DFT results

* C at the Σ7 symmetric tilt grain boundary of bcc Mo with boundary plane (321) and tilt axis [-111], solute coverage of one atom per 0.93 nm²: DFT-r2SCAN (remark: not checked against measurements) E_seg^FS (interstitial site in bulk Mo → most stable site on either fracture surface, negative = bound) -1.60 eV